Relaxed structures from a DFT study of a Ga vacancy near the interface of pseudomorphic Al0.5Ga0.5N on GaN(0001)

They can include metastable forms and reference structures, such as a clean host or a free molecule. Learned potentials proposed many of the starting structures, and made any amorphous part.

A periodic cell (Al40Ga119N160, charge -1), relaxed in r2SCAN:
319
Lattice="12.7344 0 0 0 11.0283 0 0 0 25.6158" pbc="T T T"
N 0 1.831 0.717
N 3.183 1.829 0.668
N 6.37 1.836 0.722
N 9.547 1.835 0.677
N 1.59 4.59 0.671
N 4.78 4.591 0.714
N 7.957 4.589 0.68
N 11.141 4.592 0.721
N 3.192 7.349 0.713
N 6.365 7.346 0.676
N 9.553 7.348 0.725
N 12.726 7.348 0.67
N 1.593 10.1 0.716
N 4.776 10.103 0.67
N 7.96 10.105 0.724
N 11.138 10.103 0.676
Ga 1.599 0.913 1.336
Ga 4.772 0.909 1.333
Ga 11.133 0.91 1.334
Ga 0.002 3.672 1.336
Ga 3.184 3.666 1.324
Ga 9.545 3.669 1.343
Ga 1.587 6.435 1.316
Ga 7.952 6.426 1.339
Ga 3.193 9.188 1.344
Ga 6.361 9.181 1.34
Ga 12.726 9.183 1.333
Ga 7.963 0.917 1.351
Ga 6.37 3.676 1.356
Ga 4.782 6.427 1.352
Ga 11.147 6.429 1.353
Ga 9.554 9.188 1.353
N 1.594 0.902 3.282
N 4.774 0.908 3.282
N 7.961 0.913 3.299
N 11.134 0.91 3.288
N 0 3.664 3.285
N 3.185 3.663 3.274
N 6.365 3.674 3.304
N 9.553 3.67 3.301
N 1.589 6.447 3.26
N 4.778 6.419 3.299
N 7.958 6.427 3.289
N 11.145 6.42 3.309
N 3.191 9.185 3.29
N 6.364 9.181 3.292
N 9.551 9.183 3.305
N 12.727 9.183 3.288
Ga 0.004 1.817 3.91
Ga 3.183 1.823 3.919
Ga 6.363 1.831 3.937
Ga 9.546 1.831 3.942
Ga 1.598 4.609 3.869
Ga 7.956 4.593 3.943
Ga 11.151 4.579 3.941
Ga 0.003 7.348 3.931
Ga 3.189 7.346 3.931
Ga 6.365 7.343 3.946
Ga 9.546 7.343 3.939
Ga 1.595 10.091 3.925
Ga 4.778 10.104 3.942
Ga 7.953 10.102 3.941
Ga 11.141 10.104 3.938
Ga 4.768 4.583 3.959
N 1.592 4.643 5.789
N 0.012 1.809 5.859
N 3.169 1.816 5.865
N 6.361 1.823 5.873
N 9.547 1.835 5.896
N 4.739 4.565 5.919
N 7.965 4.596 5.88
N 11.179 4.567 5.925
N 3.184 7.348 5.867
N 6.369 7.339 5.882
N 9.559 7.342 5.896
N 12.73 7.349 5.888
N 1.592 10.077 5.873
N 4.776 10.104 5.894
N 7.957 10.101 5.891
N 11.142 10.11 5.893
Ga 0.086 3.654 6.447
Ga 1.596 0.874 6.522
Ga 4.772 0.923 6.522
Ga 7.943 0.917 6.544
Ga 11.145 0.925 6.519
Ga 3.114 3.668 6.468
Ga 9.544 3.674 6.525
Ga 1.604 6.445 6.505
Ga 7.95 6.426 6.532
Ga 11.151 6.422 6.515
Ga 3.192 9.17 6.535
Ga 6.362 9.171 6.543
Ga 9.547 9.188 6.525
Ga 12.732 9.185 6.524
Ga 6.355 3.666 6.58
Ga 4.769 6.413 6.597
N 0.692 3.446 8.318
N 2.38 3.412 8.297
N 6.491 3.591 8.431
N 1.582 0.763 8.474
N 7.976 0.899 8.495
N 4.741 0.961 8.479
N 11.166 0.953 8.481
N 9.601 3.673 8.482
N 7.969 6.443 8.486
N 11.155 6.445 8.487
N 1.597 6.524 8.472
N 4.767 6.539 8.452
N 3.186 9.21 8.486
N 6.379 9.215 8.492
N 9.563 9.2 8.485
N 12.708 9.179 8.481
Ga 0.08 1.755 9.113
Ga 3.103 1.771 9.12
Ga 9.545 1.837 9.12
Ga 6.355 1.882 9.118
Ga 7.86 4.601 9.118
Ga 6.317 7.321 9.109
Ga 0 7.38 9.139
Ga 3.263 7.373 9.12
Ga 9.518 7.384 9.127
Ga 1.59 10.028 9.139
Ga 4.778 10.127 9.107
Ga 7.955 10.113 9.125
Ga 11.145 10.127 9.116
Ga 10.925 4.737 9.226
Ga 1.702 4.845 9.29
N 0.003 1.847 11.068
N 3.164 1.843 11.066
N 6.366 1.833 11.085
N 9.554 1.845 11.078
N 7.968 4.604 11.077
N 11.145 4.604 11.1
N 0.001 7.363 11.092
N 3.177 7.371 11.093
N 6.37 7.362 11.079
N 9.554 7.355 11.086
N 1.582 10.101 11.099
N 4.775 10.124 11.072
N 7.961 10.109 11.088
N 11.145 10.122 11.075
N 1.595 4.643 11.156
N 4.752 4.589 11.252
Ga 1.596 0.916 11.717
Ga 4.772 0.934 11.707
Ga 7.948 0.924 11.704
Ga 11.139 0.929 11.715
Ga 0.016 3.676 11.713
Ga 3.221 3.685 11.734
Ga 6.324 3.699 11.669
Ga 9.517 3.668 11.733
Ga 4.775 6.395 11.674
Ga 7.94 6.435 11.714
Ga 11.147 6.465 11.739
Ga 3.196 9.197 11.715
Ga 6.359 9.187 11.709
Ga 9.548 9.201 11.711
Ga 12.727 9.202 11.734
Ga 1.607 6.485 11.778
N 1.615 0.938 13.669
N 4.738 0.91 13.685
N 7.995 0.939 13.664
N 11.112 0.908 13.685
N 3.123 3.645 13.727
N 0.024 3.7 13.663
N 6.42 3.688 13.678
N 9.524 3.663 13.693
N 1.558 6.432 13.726
N 7.929 6.422 13.69
N 4.804 6.482 13.683
N 11.174 6.458 13.679
N 3.213 9.222 13.674
N 6.336 9.184 13.687
N 9.585 9.213 13.666
N 12.697 9.177 13.699
Ga 4.778 4.602 14.219
Ga 0 1.844 14.282
Al 3.179 1.842 14.277
Ga 6.368 1.85 14.27
Al 9.548 1.841 14.266
Al 1.591 4.598 14.278
Al 7.953 4.598 14.267
Ga 11.142 4.598 14.285
Ga 3.2 7.365 14.291
Al 6.361 7.361 14.263
Ga 9.542 7.359 14.283
Al 12.732 7.363 14.288
Ga 1.593 10.114 14.283
Al 4.777 10.121 14.264
Ga 7.956 10.116 14.273
Al 11.139 10.117 14.271
N 3.148 1.814 16.174
N 9.518 1.823 16.164
N 0.028 1.86 16.242
N 6.396 1.853 16.24
N 1.55 4.583 16.175
N 4.804 4.616 16.222
N 7.931 4.583 16.168
N 11.171 4.616 16.244
N 6.339 7.34 16.167
N 12.695 7.34 16.179
N 9.581 7.375 16.243
N 1.618 10.13 16.245
N 4.742 10.094 16.165
N 7.99 10.13 16.238
N 11.107 10.097 16.167
N 3.209 7.377 16.254
Al 1.595 0.925 16.805
Ga 4.769 0.917 16.805
Al 7.96 0.925 16.798
Ga 11.132 0.92 16.807
Al 0.003 3.683 16.808
Ga 3.182 3.678 16.79
Al 6.365 3.683 16.784
Ga 9.539 3.676 16.806
Ga 1.584 6.434 16.809
Al 4.781 6.434 16.787
Ga 7.949 6.433 16.805
Al 11.143 6.439 16.807
Al 3.188 9.198 16.804
Ga 6.359 9.189 16.802
Al 9.553 9.198 16.802
Ga 12.724 9.193 16.811
N 1.623 0.941 18.7
N 7.994 0.941 18.695
N 0.032 3.697 18.701
N 6.402 3.698 18.687
N 4.811 6.455 18.69
N 11.175 6.454 18.7
N 3.218 9.215 18.699
N 9.585 9.213 18.697
N 4.743 0.902 18.767
N 11.109 0.902 18.767
N 3.15 3.659 18.76
N 9.518 3.658 18.767
N 1.558 6.417 18.77
N 7.927 6.417 18.767
N 6.335 9.175 18.766
N 12.7 9.174 18.77
Ga 0.005 1.844 19.336
Al 3.179 1.839 19.328
Ga 6.374 1.846 19.327
Al 9.544 1.837 19.333
Al 1.588 4.593 19.33
Ga 4.782 4.6 19.324
Al 7.951 4.594 19.328
Ga 11.147 4.6 19.336
Ga 3.193 7.357 19.328
Al 6.361 7.351 19.328
Ga 9.555 7.358 19.334
Al 12.729 7.351 19.334
Ga 1.599 10.115 19.334
Al 4.771 10.109 19.332
Ga 7.965 10.116 19.332
Al 11.136 10.108 19.334
N 3.147 1.817 21.221
N 9.514 1.817 21.225
N 1.555 4.574 21.223
N 7.922 4.574 21.221
N 6.332 7.331 21.221
N 12.697 7.331 21.226
N 4.74 10.088 21.224
N 11.105 10.089 21.226
N 0.029 1.855 21.296
N 6.399 1.857 21.291
N 4.807 4.612 21.289
N 11.172 4.613 21.296
N 3.215 7.37 21.291
N 9.58 7.371 21.296
N 1.622 10.127 21.295
N 7.99 10.127 21.294
Al 1.596 0.921 21.862
Ga 4.767 0.914 21.859
Al 7.962 0.921 21.864
Ga 11.131 0.913 21.864
Al 0.003 3.679 21.863
Ga 3.175 3.671 21.858
Al 6.371 3.678 21.861
Ga 9.539 3.671 21.863
Ga 1.583 6.428 21.86
Al 4.78 6.434 21.859
Ga 7.948 6.427 21.862
Al 11.145 6.435 21.864
Al 3.188 9.192 21.86
Ga 6.358 9.184 21.861
Al 9.553 9.192 21.865
Ga 12.724 9.185 21.862
N 1.627 0.937 23.754
N 4.742 0.897 23.816
N 7.994 0.937 23.757
N 11.106 0.896 23.82
N 0.034 3.695 23.756
N 3.15 3.654 23.816
N 6.404 3.695 23.754
N 9.515 3.654 23.82
N 1.557 6.412 23.818
N 7.924 6.41 23.821
N 4.813 6.451 23.751
N 11.176 6.451 23.756
N 3.22 9.209 23.752
N 6.334 9.167 23.818
N 9.585 9.208 23.758
N 12.698 9.169 23.818
Ga 0.004 1.837 24.385
Al 3.182 1.833 24.39
Ga 6.372 1.84 24.39
Al 9.546 1.834 24.398
Al 1.589 4.591 24.392
Ga 4.782 4.596 24.384
Al 7.955 4.59 24.4
Ga 11.145 4.596 24.388
Al 6.364 7.347 24.397
Al 12.728 7.348 24.392
Ga 3.192 7.353 24.383
Ga 9.555 7.352 24.392
Ga 1.597 10.107 24.384
Al 4.774 10.105 24.393
Ga 7.963 10.109 24.391
Al 11.137 10.104 24.397

A periodic cell (Al40Ga119N160, charge -1), relaxed in r2SCAN:
319
Lattice="12.7344 0 0 0 11.0283 0 0 0 25.6158" pbc="T T T"
N 0.002 1.84 0.725
N 3.181 1.837 0.677
N 6.369 1.839 0.722
N 9.55 1.838 0.679
N 1.59 4.594 0.676
N 4.777 4.596 0.72
N 7.958 4.595 0.676
N 11.145 4.597 0.724
N 3.185 7.354 0.722
N 6.366 7.352 0.676
N 9.554 7.355 0.723
N 12.732 7.353 0.678
N 1.593 10.111 0.724
N 4.774 10.108 0.676
N 7.961 10.111 0.724
N 11.141 10.11 0.681
Ga 4.77 0.916 1.338
Ga 11.137 0.918 1.343
Ga 3.179 3.674 1.337
Ga 6.372 3.68 1.349
Ga 9.546 3.674 1.34
Ga 1.586 6.431 1.336
Ga 4.781 6.436 1.349
Ga 7.954 6.431 1.336
Ga 6.361 9.188 1.339
Ga 12.729 9.188 1.341
Ga 1.597 0.923 1.353
Ga 7.964 0.923 1.352
Ga 0.006 3.68 1.352
Ga 11.148 6.437 1.352
Ga 3.189 9.194 1.351
Ga 9.556 9.195 1.353
N 1.593 0.921 3.302
N 4.773 0.917 3.29
N 7.961 0.921 3.302
N 11.14 0.921 3.299
N 0.002 3.678 3.302
N 3.182 3.676 3.29
N 6.37 3.678 3.297
N 9.55 3.676 3.294
N 1.588 6.434 3.288
N 4.777 6.435 3.296
N 7.96 6.435 3.287
N 11.145 6.436 3.303
N 3.185 9.194 3.3
N 6.365 9.192 3.292
N 9.553 9.194 3.304
N 12.732 9.191 3.297
Ga 0.001 1.84 3.941
Ga 3.186 1.84 3.94
Ga 6.364 1.839 3.936
Ga 9.55 1.841 3.944
Ga 1.595 4.598 3.938
Ga 4.775 4.595 3.937
Ga 7.959 4.599 3.937
Ga 11.142 4.596 3.939
Ga 0.002 7.354 3.941
Ga 3.182 7.352 3.933
Ga 6.37 7.353 3.935
Ga 9.549 7.353 3.938
Ga 1.593 10.11 3.941
Ga 4.776 10.11 3.943
Ga 7.956 10.111 3.94
Ga 11.144 10.112 3.943
N 0.002 1.842 5.895
N 3.187 1.836 5.884
N 6.362 1.836 5.88
N 9.548 1.842 5.897
N 1.592 4.602 5.881
N 4.777 4.596 5.884
N 7.963 4.603 5.879
N 11.144 4.597 5.892
N 0 7.356 5.893
N 3.177 7.351 5.876
N 6.376 7.353 5.876
N 9.553 7.356 5.892
N 1.592 10.111 5.893
N 4.775 10.105 5.895
N 7.957 10.112 5.893
N 11.143 10.115 5.896
Ga 1.598 0.924 6.539
Ga 4.774 0.92 6.533
Ga 7.948 0.926 6.537
Ga 11.142 0.926 6.533
Ga 0.009 3.683 6.535
Ga 9.544 3.684 6.534
Ga 1.596 6.433 6.531
Ga 4.776 6.428 6.546
Ga 7.957 6.434 6.529
Ga 11.143 6.435 6.531
Ga 0.002 9.193 6.532
Ga 3.184 9.18 6.537
Ga 6.366 9.182 6.536
Ga 9.549 9.194 6.532
Ga 3.194 3.684 6.555
Ga 6.361 3.684 6.55
N 3.025 3.592 8.431
N 6.531 3.591 8.429
N 4.778 6.608 8.418
N 1.576 0.901 8.493
N 4.77 0.911 8.486
N 7.961 0.911 8.491
N 11.14 0.923 8.488
N 9.57 3.684 8.488
N 12.72 3.682 8.491
N 1.582 6.438 8.484
N 7.97 6.44 8.483
N 11.143 6.439 8.489
N 3.169 9.195 8.491
N 6.379 9.201 8.488
N 9.555 9.192 8.489
N 12.727 9.189 8.486
Ga 0.002 1.845 9.121
Ga 9.543 1.847 9.117
Ga 3.191 1.853 9.126
Ga 6.344 1.853 9.13
Ga 1.615 4.607 9.131
Ga 7.942 4.606 9.128
Ga 11.142 4.606 9.13
Ga 3.191 7.326 9.124
Ga 6.36 7.33 9.121
Ga 0.003 7.354 9.122
Ga 9.549 7.354 9.124
Ga 1.584 10.105 9.127
Ga 4.772 10.101 9.116
Ga 7.96 10.107 9.128
Ga 11.143 10.114 9.12
N 3.178 1.827 11.081
N 6.364 1.825 11.086
N 9.551 1.84 11.076
N 12.728 1.837 11.083
N 1.583 4.597 11.084
N 7.967 4.597 11.082
N 11.138 4.596 11.088
N 0 7.352 11.08
N 3.174 7.352 11.084
N 6.373 7.355 11.078
N 9.548 7.35 11.085
N 1.583 10.104 11.087
N 4.775 10.107 11.077
N 7.959 10.105 11.086
N 11.143 10.111 11.078
N 4.768 4.581 11.283
Ga 1.591 0.918 11.707
Ga 4.769 0.918 11.717
Ga 7.956 0.919 11.706
Ga 11.138 0.919 11.716
Ga 0.001 3.678 11.708
Ga 3.188 3.675 11.7
Ga 6.354 3.679 11.685
Ga 9.545 3.676 11.718
Ga 1.593 6.428 11.72
Ga 4.774 6.413 11.677
Ga 7.951 6.429 11.718
Ga 11.143 6.434 11.71
Ga 3.184 9.185 11.704
Ga 6.362 9.184 11.714
Ga 9.551 9.189 11.709
Ga 12.73 9.186 11.719
N 1.617 0.932 13.665
N 4.742 0.898 13.69
N 7.993 0.933 13.664
N 11.109 0.899 13.687
N 3.13 3.644 13.706
N 0.025 3.692 13.666
N 6.417 3.681 13.678
N 9.523 3.656 13.689
N 1.557 6.414 13.692
N 7.928 6.414 13.69
N 4.805 6.469 13.673
N 11.173 6.45 13.667
N 3.211 9.21 13.664
N 6.337 9.174 13.687
N 9.582 9.206 13.665
N 12.7 9.169 13.69
Ga 4.774 4.592 14.229
Ga 0 1.838 14.275
Al 3.179 1.836 14.265
Ga 6.369 1.837 14.274
Al 9.549 1.837 14.264
Al 1.589 4.591 14.266
Al 7.959 4.591 14.265
Ga 11.142 4.594 14.277
Al 0 7.35 14.266
Ga 3.186 7.352 14.273
Al 6.364 7.352 14.262
Ga 9.55 7.351 14.276
Ga 1.591 10.107 14.275
Al 4.774 10.108 14.262
Ga 7.959 10.109 14.274
Al 11.141 10.108 14.265
N 3.149 1.812 16.166
N 6.396 1.85 16.241
N 9.517 1.818 16.163
N 0.028 1.854 16.239
N 1.554 4.577 16.167
N 4.804 4.611 16.222
N 7.929 4.577 16.166
N 11.171 4.612 16.24
N 6.337 7.333 16.164
N 12.699 7.333 16.164
N 3.209 7.369 16.24
N 9.581 7.369 16.24
N 1.619 10.124 16.239
N 4.741 10.087 16.162
N 7.989 10.125 16.238
N 11.108 10.09 16.163
Al 1.594 0.92 16.799
Ga 4.766 0.912 16.801
Al 7.962 0.92 16.798
Ga 11.133 0.914 16.803
Al 0.003 3.678 16.8
Ga 3.179 3.672 16.79
Al 6.366 3.679 16.786
Ga 9.542 3.671 16.803
Ga 1.583 6.428 16.802
Al 4.778 6.43 16.786
Ga 7.951 6.428 16.802
Al 11.146 6.435 16.799
Al 3.186 9.191 16.798
Ga 6.359 9.184 16.801
Al 9.554 9.192 16.799
Ga 12.725 9.184 16.803
N 1.625 0.938 18.695
N 7.994 0.938 18.695
N 0.033 3.695 18.696
N 6.401 3.696 18.688
N 4.81 6.452 18.688
N 11.177 6.453 18.696
N 3.218 9.21 18.695
N 9.585 9.21 18.695
N 4.742 0.899 18.765
N 11.109 0.899 18.765
N 3.151 3.657 18.759
N 9.518 3.656 18.766
N 1.558 6.414 18.765
N 7.927 6.414 18.765
N 6.334 9.171 18.765
N 12.701 9.171 18.765
Ga 0.006 1.841 19.332
Al 3.179 1.836 19.327
Ga 6.373 1.843 19.328
Al 9.546 1.835 19.331
Al 1.588 4.591 19.328
Ga 4.782 4.598 19.325
Al 7.953 4.591 19.328
Ga 11.149 4.598 19.332
Al 6.361 7.348 19.327
Al 12.729 7.349 19.331
Ga 3.192 7.355 19.328
Ga 9.557 7.356 19.332
Ga 1.599 10.113 19.331
Al 4.77 10.106 19.33
Ga 7.965 10.113 19.331
Al 11.137 10.106 19.331
N 3.147 1.817 21.222
N 9.515 1.817 21.224
N 1.556 4.574 21.222
N 7.923 4.574 21.222
N 6.331 7.331 21.221
N 12.698 7.332 21.224
N 4.739 10.088 21.223
N 11.107 10.088 21.224
N 0.031 1.856 21.295
N 6.398 1.856 21.292
N 4.806 4.613 21.29
N 11.173 4.613 21.295
N 3.215 7.37 21.292
N 9.582 7.37 21.295
N 1.622 10.127 21.294
N 7.99 10.127 21.294
Al 1.596 0.922 21.863
Ga 4.766 0.914 21.86
Al 7.963 0.922 21.863
Ga 11.133 0.914 21.864
Al 0.004 3.679 21.863
Ga 3.175 3.671 21.86
Al 6.371 3.679 21.861
Ga 9.541 3.671 21.862
Ga 1.583 6.428 21.861
Al 4.779 6.435 21.861
Ga 7.949 6.428 21.861
Al 11.146 6.436 21.864
Al 3.188 9.192 21.862
Ga 6.358 9.184 21.861
Al 9.555 9.193 21.864
Ga 12.725 9.185 21.863
N 1.628 0.94 23.757
N 4.741 0.899 23.819
N 7.995 0.94 23.757
N 11.108 0.899 23.822
N 0.036 3.697 23.757
N 3.149 3.656 23.818
N 6.403 3.697 23.755
N 9.517 3.656 23.82
N 1.557 6.414 23.819
N 7.925 6.414 23.819
N 4.811 6.454 23.755
N 11.179 6.454 23.758
N 3.219 9.211 23.756
N 6.333 9.171 23.819
N 9.587 9.212 23.758
N 12.7 9.171 23.821
Ga 0.005 1.841 24.391
Al 3.181 1.837 24.397
Ga 6.372 1.841 24.389
Al 9.548 1.837 24.399
Al 1.589 4.594 24.397
Ga 4.78 4.598 24.388
Al 7.956 4.594 24.397
Ga 11.148 4.598 24.391
Ga 3.189 7.356 24.389
Al 6.364 7.351 24.396
Ga 9.556 7.356 24.39
Al 12.731 7.351 24.398
Ga 1.597 10.113 24.391
Al 4.772 10.108 24.396
Ga 7.964 10.113 24.391
Al 11.14 10.108 24.4

A periodic cell (Al40Ga119N160, charge -1), relaxed in r2SCAN:
319
Lattice="12.7344 0 0 0 11.0283 0 0 0 25.6158" pbc="T T T"
N 0.018 1.829 0.725
N 3.2 1.828 0.687
N 6.383 1.832 0.732
N 9.562 1.83 0.689
N 1.608 4.584 0.681
N 4.794 4.585 0.728
N 7.97 4.583 0.685
N 11.158 4.585 0.731
N 0.014 7.342 0.68
N 3.203 7.342 0.727
N 6.381 7.339 0.684
N 9.565 7.342 0.729
N 1.609 10.1 0.727
N 4.788 10.102 0.684
N 7.975 10.104 0.729
N 11.156 10.099 0.68
Ga 11.156 0.907 1.345
Ga 1.604 6.419 1.348
Ga 0.013 9.177 1.347
Ga 6.376 9.175 1.345
Ga 1.615 0.912 1.361
Ga 4.789 0.907 1.36
Ga 7.975 0.915 1.369
Ga 0.025 3.669 1.359
Ga 3.198 3.665 1.356
Ga 6.387 3.67 1.372
Ga 9.557 3.667 1.357
Ga 4.796 6.421 1.367
Ga 7.968 6.416 1.356
Ga 11.166 6.427 1.357
Ga 3.206 9.181 1.361
Ga 9.572 9.184 1.355
N 1.625 0.901 3.307
N 4.809 0.902 3.314
N 7.982 0.906 3.32
N 11.176 0.901 3.297
N 0.038 3.659 3.304
N 3.219 3.661 3.304
N 6.397 3.66 3.319
N 9.574 3.664 3.313
N 1.621 6.413 3.296
N 4.805 6.407 3.311
N 7.986 6.406 3.31
N 11.18 6.419 3.303
N 0.031 9.171 3.3
N 3.214 9.17 3.306
N 6.392 9.167 3.293
N 9.584 9.174 3.301
Ga 0.037 1.822 3.949
Ga 9.587 1.819 3.937
Ga 11.183 4.579 3.939
Ga 9.583 7.331 3.936
Ga 7.984 10.083 3.935
Ga 11.178 10.091 3.943
Ga 3.215 1.826 3.957
Ga 6.393 1.834 3.983
Ga 1.633 4.578 3.959
Ga 4.81 4.573 3.988
Ga 7.976 4.571 3.985
Ga 0.04 7.333 3.951
Ga 3.216 7.327 3.956
Ga 6.391 7.33 3.953
Ga 1.627 10.091 3.951
Ga 4.805 10.085 3.951
N 0.052 1.819 5.901
N 3.225 1.813 5.891
N 6.406 1.833 5.949
N 9.607 1.808 5.882
N 1.646 4.575 5.896
N 4.826 4.565 5.929
N 7.984 4.559 5.95
N 11.204 4.574 5.886
N 0.05 7.327 5.902
N 3.223 7.317 5.894
N 6.407 7.324 5.887
N 9.604 7.328 5.885
N 1.637 10.083 5.902
N 4.814 10.067 5.897
N 7.999 10.071 5.881
N 11.191 10.086 5.894
Ga 4.797 0.879 6.521
Ga 8.015 0.882 6.503
Ga 11.201 0.896 6.53
Ga 9.617 3.648 6.505
Ga 7.998 6.427 6.515
Ga 11.194 6.408 6.531
Ga 6.406 9.149 6.543
Ga 0.05 9.163 6.537
Ga 9.598 9.165 6.522
Ga 1.648 0.896 6.552
Ga 0.072 3.66 6.552
Ga 3.243 3.656 6.622
Ga 1.648 6.399 6.555
Ga 4.815 6.393 6.618
Ga 3.223 9.139 6.554
Ga 6.363 3.675 6.701
N 8.081 0.825 8.445
N 9.7 3.635 8.446
N 4.798 0.839 8.465
N 1.636 0.862 8.507
N 11.214 0.89 8.484
N 3.184 3.585 8.49
N 0.077 3.659 8.509
N 1.648 6.394 8.513
N 8.033 6.447 8.461
N 11.206 6.407 8.49
N 4.838 6.488 8.486
N 3.204 9.141 8.512
N 0.045 9.15 8.493
N 6.436 9.169 8.495
N 9.625 9.157 8.479
N 6.58 3.551 8.676
Ga 6.444 1.651 8.999
Ga 8.155 4.614 8.999
Ga 0.072 1.82 9.113
Ga 3.241 1.847 9.109
Ga 9.619 1.809 9.086
Ga 1.739 4.543 9.134
Ga 11.247 4.571 9.116
Ga 0.073 7.315 9.122
Ga 3.285 7.26 9.134
Ga 6.379 7.291 9.105
Ga 9.62 7.334 9.109
Ga 4.808 10.038 9.104
Ga 8.027 10.046 9.11
Ga 1.637 10.069 9.124
Ga 11.204 10.086 9.111
Ga 6.42 3.642 10.723
N 6.401 1.723 10.975
N 9.591 1.821 11.047
N 8.079 4.614 10.976
N 0.042 1.818 11.086
N 3.23 1.821 11.095
N 1.729 4.557 11.131
N 11.214 4.576 11.084
N 0.059 7.324 11.09
N 3.274 7.252 11.134
N 6.402 7.315 11.089
N 9.6 7.342 11.075
N 1.632 10.068 11.096
N 4.802 10.064 11.074
N 7.996 10.077 11.077
N 11.184 10.095 11.076
Ga 1.631 0.891 11.702
Ga 4.804 0.883 11.671
Ga 7.989 0.908 11.657
Ga 11.174 0.908 11.7
Ga 0.075 3.66 11.706
Ga 9.589 3.66 11.667
Ga 1.645 6.396 11.739
Ga 7.997 6.417 11.669
Ga 11.185 6.418 11.697
Ga 3.224 9.133 11.706
Ga 0.03 9.166 11.716
Ga 6.395 9.164 11.7
Ga 9.587 9.179 11.699
Ga 4.883 6.39 11.839
Ga 3.275 3.597 11.853
N 5.224 4.336 12.003
N 6.085 3.883 13.417
N 7.936 0.993 13.62
N 9.442 3.682 13.638
N 7.897 6.466 13.649
N 1.589 0.943 13.668
N 4.692 0.909 13.657
N 11.078 0.918 13.675
N 12.713 3.704 13.67
N 1.534 6.424 13.717
N 11.149 6.464 13.659
N 3.188 9.232 13.669
N 6.32 9.201 13.681
N 9.561 9.235 13.659
N 12.681 9.179 13.691
N 3.056 3.655 13.794
N 4.758 6.534 13.773
Ga 6.274 1.9 14.134
Al 7.857 4.651 14.115
Al 9.508 1.866 14.227
Al 3.135 1.834 14.292
Ga 12.703 1.848 14.272
Al 1.516 4.609 14.3
Ga 11.084 4.608 14.255
Ga 3.129 7.404 14.313
Al 6.347 7.398 14.287
Ga 9.528 7.374 14.258
Al 12.706 7.363 14.268
Ga 1.565 10.122 14.275
Al 4.753 10.125 14.255
Ga 7.932 10.15 14.251
Al 11.122 10.127 14.256
Ga 4.611 4.689 14.372
N 9.483 1.84 16.127
N 6.352 1.913 16.138
N 7.839 4.583 16.051
N 3.113 1.824 16.183
N 12.729 1.869 16.238
N 1.502 4.597 16.194
N 11.117 4.625 16.221
N 12.664 7.348 16.167
N 6.309 7.363 16.178
N 9.543 7.383 16.223
N 1.589 10.141 16.241
N 4.716 10.112 16.157
N 11.08 10.107 16.155
N 7.959 10.159 16.216
N 4.742 4.643 16.292
N 3.169 7.398 16.271
Al 7.92 0.959 16.75
Al 1.556 0.93 16.809
Ga 4.745 0.94 16.782
Ga 11.095 0.932 16.791
Ga 3.114 3.678 16.825
Al 6.321 3.704 16.783
Ga 9.476 3.693 16.753
Al 12.684 3.691 16.804
Ga 1.543 6.449 16.823
Ga 7.916 6.433 16.774
Al 11.108 6.449 16.791
Al 4.744 6.476 16.819
Al 3.158 9.221 16.811
Ga 6.337 9.216 16.802
Al 9.522 9.213 16.784
Ga 12.694 9.2 16.803
N 4.727 0.918 18.748
N 1.597 0.951 18.701
N 7.958 0.961 18.655
N 6.377 3.71 18.676
N 9.477 3.674 18.727
N 12.732 3.707 18.698
N 7.902 6.417 18.741
N 4.786 6.474 18.708
N 11.15 6.465 18.687
N 3.197 9.232 18.704
N 9.558 9.224 18.681
N 11.078 0.913 18.753
N 3.119 3.667 18.779
N 1.533 6.428 18.78
N 6.316 9.189 18.761
N 12.676 9.183 18.765
Al 3.156 1.843 19.333
Ga 6.352 1.859 19.329
Al 9.513 1.852 19.31
Ga 12.71 1.853 19.335
Al 1.554 4.603 19.34
Ga 4.757 4.614 19.331
Al 7.927 4.603 19.326
Ga 11.112 4.61 19.324
Ga 3.166 7.375 19.342
Al 6.346 7.364 19.328
Ga 9.531 7.367 19.322
Al 12.701 7.361 19.336
Ga 1.573 10.125 19.34
Al 4.754 10.124 19.332
Ga 7.945 10.136 19.321
Al 11.111 10.119 19.326
N 3.137 1.82 21.224
N 9.498 1.826 21.207
N 1.54 4.579 21.229
N 7.909 4.58 21.217
N 6.324 7.339 21.22
N 12.682 7.337 21.226
N 4.73 10.098 21.223
N 11.092 10.096 21.219
N 0.016 1.86 21.295
N 6.387 1.864 21.288
N 4.795 4.618 21.291
N 11.154 4.617 21.287
N 3.203 7.377 21.3
N 9.567 7.376 21.286
N 1.61 10.132 21.299
N 7.98 10.139 21.285
Al 1.585 0.926 21.869
Ga 4.757 0.92 21.869
Al 7.953 0.93 21.865
Ga 11.116 0.92 21.863
Ga 3.163 3.675 21.866
Al 6.36 3.684 21.867
Ga 9.526 3.675 21.865
Al 12.723 3.683 21.867
Ga 1.57 6.434 21.869
Al 4.771 6.441 21.866
Ga 7.939 6.433 21.866
Al 11.132 6.439 21.865
Al 3.179 9.2 21.87
Ga 6.35 9.193 21.864
Al 9.543 9.199 21.863
Ga 12.711 9.191 21.867
N 1.63 0.94 23.761
N 4.744 0.899 23.824
N 7.996 0.941 23.758
N 11.105 0.898 23.82
N 0.034 3.697 23.759
N 3.151 3.654 23.822
N 6.405 3.695 23.758
N 9.515 3.653 23.821
N 1.559 6.412 23.823
N 7.926 6.409 23.821
N 4.814 6.452 23.758
N 11.177 6.452 23.758
N 3.222 9.211 23.761
N 6.335 9.169 23.822
N 9.586 9.209 23.756
N 12.7 9.169 23.822
Ga 0.007 1.839 24.395
Al 3.185 1.834 24.409
Ga 6.375 1.841 24.402
Al 9.549 1.834 24.409
Al 1.592 4.59 24.404
Ga 4.783 4.596 24.399
Al 7.957 4.59 24.407
Ga 11.148 4.595 24.399
Al -0.001 7.348 24.403
Al 6.367 7.346 24.406
Ga 3.193 7.353 24.398
Ga 9.556 7.352 24.398
Ga 1.599 10.11 24.398
Al 4.776 10.106 24.407
Ga 7.966 10.112 24.398
Al 11.141 10.105 24.402
